Simulation summary

When Y7PtS5 [Cmcm] is calculated with r²SCAN, the single-crystal elastic constant C11 is 152 GPa, the single-crystal elastic constant C12 is 74.5 GPa, the single-crystal elastic constant C13 is 48.2 GPa, the single-crystal elastic constant C22 is 136 GPa, the single-crystal elastic constant C23 is 58.6 GPa and the single-crystal elastic constant C33 is 155 GPa. When Hf₄N₃ [C2/m, #12] is calculated with r²SCAN (remark: metallic, and in good metals electrons carry most of the heat), the ratio of bulk to shear moduli (K/G) is 1.67, the longitudinal wave velocity is 5.55 km/s, the transverse sound velocity is 3.20 km/s, the mean sound velocity v_m is 3.55 km/s, the Debye temperature T_D is 447 K and the κ_L,min is 1.2 W/m·K.